We ran transition-state theory on optB88-vdW//r2SCAN+rVV10 (no better than guessing on published processes) on the initial uptake of HfCl4 after the inhibitor thiophene (100 Pa; a layer with a one-molecule gap in each cell wherever it stays) on bare Ru(0001) vs. a-HfO<sub>2</sub> (6.7 OH/nm²) (precursor partial pressure 10 Pa) (remark: r2SCAN+rVV10 missed its lab check on sticking probabilities; first steps on ideal surfaces, not a film's selectivity; one patch of a glass that a learned potential made; this approach missed its lab check on selectivity; uptake on HfO2 may be too high; uptake on Ru(0001) may be too high) and found that its log10 of the uptake rate on Ru(0001) over that on HfO2 (150 °C) is 0.0 and its log10 of the uptake rate on Ru(0001) over that on HfO2 (250 °C) is 0.0.